Simulation summary

With a mean-field microkinetic model on optB88-vdW//rev-vdW-DF2 (worse than guessing on published processes), we obtain for thermal ALD of TiSi₂ on Si-terminated C54-TiSi₂(111) using a TiBr₄/SiH₄/H₂ pulse sequence (doses: 10 Pa for 2 s then 100 Pa for 10 s then 100 Pa for 10 s, with 5 s purges) (remark: this model missed its lab check; some by-products' volatility is assumed; saturation is unsure, as dense layers rebuild the surface; self-limited growth) a net growth per cycle (GPC) of Si at 300 °C of 5.2 atoms/nm², a net growth per cycle (GPC) of Ti at 300 °C of 2.6 atoms/nm², a net growth per cycle (GPC) of Si at 400 °C of 4.6 atoms/nm² and a net growth per cycle (GPC) of Ti at 400 °C of 2.3 atoms/nm².